## tantalum selenide (Ta₂Se₃) (P2₁/m, #11), r2SCAN-optimized geometry with lattice parameters b < a < c
DFT (PBEsol) results
ρλ product (constant mean free path, from the direction-averaged conductivity): 34.1 ×10⁻¹⁶ Ω m²

## an adlayer of SiH3 on Si-terminated NbSi2(10-12), 1.53 nm² cell
RPBE//rev-vdW-DF2 results
remark: not checked against measurements; at best metastable in rev-vdW-DF2
average formation energy per adsorbate at a coverage of 9.8 nm⁻², relative to gas-phase SiH₄ and H₂: 0.50 eV

## regular Ga-O bond near the a-Al₂O₃/a-InGaZnO₄ interface, 1.1 Å into the amorphous InGaZnO4 from interface 2, total charge 0, reaction: Ga-O + H2 → Ga-H + H-O
HISS results
remark: one path at one site in one model; may include a change elsewhere in the stack; not checked against measurements
formation energy of the initial state from the neutral site and gas-phase H₂: 1.38 eV
apparent activation energy relative to the separated neutral site and gas-phase H₂: 1.92 eV
final-state energy relative to the isolated neutral site and gas-phase H₂: 1.64 eV

## cobalt silicide (CoSi₂) (Fm-3m, #225), Mg dopant on a Si site
PBEsol + defect scattering theory results
remark: not checked against measurements
dρ_0/dc (c → 0): 7.12 μΩ cm per at.%

## InGaZnO₄ in a low-density amorphous state at 5.53 g/cm³, Ga atom (bonded to 3 O and 1 H; to 4 O without the defect; 1.70 Å from the defect) at an O vacancy holding one H (charge -1; as H on metal; the missing O was bonded to 1 Ga and 2 Zn; nearest metals Zn at 1.8 Å, Zn at 2.5 Å, Ga at 2.7 Å, Zn at 3.4 Å and Ga at 3.8 Å)
HSE06 on r²SCAN geometries results
remark: such values missed their lab check; a learned potential made the glass; metals trap two of the electrons, and in HSE06 such forms are almost never as stable as charge +1
quadrupole interaction constant C_Q of the ⁷¹Ga nucleus: 20.7 MHz

## polar orthorhombic (space group No. 29) Hf₀.₅Zr₀.₅O₂ co-substituted with Gd (3.12% of cation sites) and Ga (3.12% of cation sites) plus compensating O-site vacancies (1.56% of O sites), cell relaxed to zero stress, single Hf₁₅Zr₁₅GdGaO₆₃ SQS, all units switched together via the tetragonal structure
r²SCAN+rVV10 results
remark: 4f levels left out
volume per cation at the transition state: 33.66 Å3
computed electronic band gap (at the transition state): 4.21 eV

## clean Si(111)-2×2 with adatoms, band of the wag of SiH2 bonded to two Si (one mode per cell) at the reacting site after the step Si2H6(g) → Si2H5* + H* (at an adatom and the nearest rest atom (bare Si and bare Si)), 1.5 nm² surface cell
r²SCAN+rVV10 results
remark: the product may have lower forms
contribution of the assigned motion to the band: 72 %

## monoclinic HfO₂ (P2₁/c, #14), Fe dopant on a Hf site, charge -2, spin 2, about C1 symmetry, nucleus: Hf with 7 O at 1.96 to 2.29 Å, 3.85 Å from the atom with the most spin
r²SCAN on HSE06 geometries results
atomic spin population (Voronoi partitioning): 0.004 electrons

## RuCp2 adsorbed on Ru(0001) precovered with 10.1 H per nm², 1.59 nm² cell
RPBE//rev-vdW-DF2 results
remark: the same calculation in rev-vdW-DF2 missed its lab check on clean surfaces; the search may have missed a lower arrangement of the layer
E_ads (negative if bound): 0.71 eV
coverage-induced change in adsorption energy from the clean surface (positive if weaker): 0.20 eV

## Σ3 (11-1)/(-1-15)[1-10] asymmetric tilt grain boundary in CsCl-type RuAl
LAK + Landauer transport results
remark: the same calculation in r2SCAN missed its lab check on pure metals' clean boundaries
RA product: 1.17 fΩ m²
average probability that an electron coming from the (11-1) grain is reflected: 62.4 %
average probability that an electron coming from the (-1-15) grain is reflected: 59.6 %
areal Landauer conductance: 0.5221 ×10¹⁵ S/m²

## CH₃CHO/Ir(211) adsorption system
optB88-vdW//rev-vdW-DF2 results
remark: the same calculation in rev-vdW-DF2 missed its lab check
E_ads (negative if bound): -1.65 eV
energy of formation from CH₄(g), H₂O(g) and H₂(g): 0.84 eV

## CH₂C(O)CHC(CH)O* dissociation into CH₂C(O)CHCO* and CH* on Rh(111)
rev-vdW-DF2 results
C···C distance in the TS, breaking bond: 1.82 Å
magnitude of the imaginary frequency at the transition state in the rigid-slab approximation: 449 1/cm
transition-state net Bader charge of the adsorbate: -0.80 e
ZPE correction to Ea,fwd: -0.08 eV

## gas-phase dissociative electron attachment e⁻ + GeMe2(SiH3) → GeMe(SiH3) + CH3⁻
r²SCAN-D4//ωB97X-D3(BJ) results
remark: not checked against measurements
thermochemical threshold Eth(0 K): 2.39 eV

## amorphous oxide with a metal composition of In:Ga:Zn = 2:2:1, O atom (bonded to 2 In and 2 Ga at 1.85 to 2.57 Å), undefected host, quenched structure no. 7
r²SCAN with semicore states results
remark: such values missed their lab check; a learned potential made the glass
NQCC C_Q for ¹⁷O: -4.29 MHz

## a-SiO₂ surface, OH coverage 4.1 nm⁻², reaction O-H* + O-SiCl3* → (O)2SiCl2* + HCl (later ligand exchange; following O-H* + SiCl4 → O-SiCl3* + HCl; the grafted Si is bonded to one O of the surface), 1.45 nm² supercell
RPBE//r²SCAN+rVV10 results
remark: not checked against measurements; one patch of a glass that a learned potential made
reaction energy to the separated products: 0.17 eV
reaction energy to the adsorbed products, before desorption: 0.11 eV
desorption energy E_des (gaseous product): 0.06 eV

## scission of surface-bound Al(CH₂CHCH₂)(C₂H₅) into surface-bound Al(C₂H₅) and CH₂CHCH₂ on the Al/Rh termination of RhAl(110)
optB88-vdW//rev-vdW-DF2 results
remark: the same calculation in rev-vdW-DF2 missed its lab check; a bond is so stretched that an adsorbate may be little more than its pieces
energy barrier for the surface reaction from the adsorbed initial state: 0.19 eV

## splitting of CH₃NH₂* into CH₃* and NH₂* on the NiSi₂(111) surface with silicon as the outermost layer
optB88-vdW//rev-vdW-DF2 results
remark: the same calculation in rev-vdW-DF2 missed its lab check
energy barrier for the surface reaction from the adsorbed initial state: 1.70 eV
TS energy vs. gas-phase reactant: 0.63 eV

## amorphous Si3N4 with 4.3 NH2 and 4.3 NH per nm², reaction [C2H3O2]* + MoO2Br2 → Br* + [C2H3O2]MoO2Br at a full inhibitor layer of acetic acid (bound by AcOH + NH2* → C2H3O2* + NH3; 4.3 per nm²), less one molecule per cell,, 1.16 nm² cell
r²SCAN+rVV10 results
remark: not checked against measurements; from a constrained structure, not a true saddle; its edge-sharing tetrahedra may be unusually reactive; one patch of a glass that a learned potential made; the slab has a lower form
energy of the transition state with respect to the separated reactants: 0.80 eV
ΔE‡ (from the adsorbed state): 2.15 eV

## N₂OSi₂ (Cmc2₁, #36), vacancy on the O sublattice adjacent to a B dopant on a Si site, charge -1, atom: N with 1 B at 1.50 Å and 2 Si at 1.73 Å, 1.5 Å from the defect
r²SCAN ΔSCF results
remark: such values missed their lab check
ΔBE(N 1s) vs. defect-free bulk: -0.60 eV
initial-state N 1s binding-energy shift with respect to the pristine crystal: -0.50 eV
final-state relaxation contribution to the N 1s BE shift from the perfect-lattice value: -0.10 eV

## tantalum vanadium silicide (Ta₂V₃Si) (P6₃/mmc, #194), at the r2SCAN equilibrium geometry
HSE06 hybrid DFT results
⟨vF⟩: 3.41 ×10⁵ m/s

## Tm-doped, O-deficient tetragonal ZrO₂ (P42/nmc) with Tm on 12.5% of cation sites and compensating vacancies on 3.12% of O sites, fully relaxed Zr₂₈Tm₄O₆₂ supercell, one special quasi-random structure
HSE06 hybrid DFT results
remark: the same calculation in r2SCAN+rVV10 missed its lab check
average clamped static dielectric constant: 34.1
smallest principal static relative permittivity, strain-clamped: 25.3
intermediate principal static dielectric constant at constant strain: 36.8
highest principal static relative permittivity at constant strain: 40.3

## gaseous SnMe(OH)3, name: trihydroxo(methyl)tin
ωB97M-V//ωB97X-D3(BJ) results
proportion of O 2p character in the vertically ionised molecular orbital: 67 %
proportion of C 2p character in the vertically ionised molecular orbital: 25 %
root-mean-square radius of the orbital emptied on vertical ionisation: 2.1 Å

## 2H-MoS₂, interstitial Li, each chemical potential set to the energy per atom of the pure element
HSE06 hybrid DFT results
remark: a lower state may be missing; not checked against measurements
midgap formation energy: -1.05 eV
energetically most favorable charge state, Fermi level halfway between VBM and CBM: 1 e
defect formation energy at the valence band maximum (q = +1): -1.77 eV

## anatase cell of 16 TiO₂ units in which gallium replaces 1 of the titanium atoms and chlorine replaces 1 of the oxygen atoms, most stable arrangement identified, P1 cell fully relaxed at 0 GPa, ideal anatase axis convention with a ≤ b
DFT (PBEsol) results
remark: not checked against measurements
lattice parameter a: 3.757 Å
unit-cell dimension b: 3.803 Å
lattice parameter c: 9.723 Å
unit-cell volume per formula unit (V/Z): 34.73 Å3
maximum angular distortion of the unit cell from 90°: 0.4 degrees

## amorphous Ga-Zn-O with Ga:Zn = 1:1, O atom (bonded to 2 Ga and 1 Zn at 1.85 to 1.95 Å) (the higher in coupling of 2 such), undefected host, quenched structure no. 1
r²SCAN with semicore states results
remark: such values missed their lab check; a learned potential made the glass
NQCC C_Q for ¹⁷O: 4.02 MHz

## pair of neutral Mo and I atoms in vacuum, lowest electronic state found, relative to the separated-atom limit
scalar-relativistic LDA results
remark: not checked against measurements
E_int at R = 1.4 Å: 52.01 eV
E_int at R = 1.5 Å: 33.67 eV
E_int at R = 1.6 Å: 21.39 eV
E_int at R = 1.8 Å: 7.289 eV
E_int at R = 2 Å: 0.625 eV
E_int at R = 2.2 Å: -2.272 eV

## SiGe (F-43m) with 6.25% of the Si atoms replaced by Sb (1.5×10²¹ cm⁻³), chemically ordered alloy, periodic neutral impurities, r2SCAN lattice of the undoped host, spin-orbit coupling neglected
LAK on r²SCAN geometries results
remark: not checked against measurements
change in VBM energy due to doping, with the host atom cores as reference: -0.072 eV
remaining spectral weight at the top of the valence band: 98 %
proportion of the VBM wavefunction residing on Sb: 5.7 %
CBM shift upon doping, with host-core alignment: -0.108 eV
spectral weight retained by the conduction band edge: 97 %
percentage contribution of antimony to the conduction band minimum (CBM): 8.7 %

## elementary step MoO₂Br₂* + H* ⟶ MoO₂Br* + HBr* on H-precovered Mo(110) at 10.7 H per nm², supercell area of 1.12 nm²
harmonic transition-state theory on optB88-vdW//rev-vdW-DF2 results
remark: the same calculation in rev-vdW-DF2 missed its lab check on clean surfaces' barriers; it may split as it lands; only an estimate, as no saddle converged; may be too fast, as any rise to the separated fragments isn't counted
log10 of the forward rate constant in s⁻¹ at 200 °C, per site at unit coverages: -13.6
log10 of the forward rate constant in s⁻¹ at 300 °C, per site at unit coverages: -8.5
log10 of the forward rate constant in s⁻¹ at 400 °C, per site at unit coverages: -4.9

## intermetallic CuAl₂(112) slab (I4/mcm, #140), outer planes as cut: Al/Al2Cu2/Al/Al at depths of 0.0/0.7/1.3/2.1 Å, axes: 6.0 × 6.0 × 4.9 Å
rev-vdW-DF2 results
remark: not checked against measurements
E_vac − EF: 4.44 eV

## dipolar dissociation (DD) channel e⁻ + SeOF₄ → F⁻ + [SeOF₃]⁺ + e⁻ (gas phase)
PBE0-D3(BJ)//ωB97X-D3(BJ) results
remark: not checked against measurements
thermochemical threshold Eth(0 K): 10.02 eV

## gaseous TaOCl3, name: trichlorooxotantalum
ωB97X-D3(BJ) results
Ta partial atomic charge (Hirshfeld): 0.71 e
O partial atomic charge (Hirshfeld): -0.35 e
Hirshfeld charge on each Cl atom: -0.12 e

## hydrogenated amorphous silicon carbide (SiC:H) with 42% H (modelled as Si40C44H60), reaction Si-H + H2O → Si-OH + H2 of one molecule with one Si-H bond, mean over 3 typical bonds
PBE0-D3(BJ) on r²SCAN+rVV10 geometries results
remark: the same calculation in r2SCAN+rVV10 missed its lab check on reaction energies; the glass is a bond-switching model
energy of reaction (referenced to the free gas and pristine glass, with the byproduct desorbed to the gas phase, negative when favorable): -0.61 eV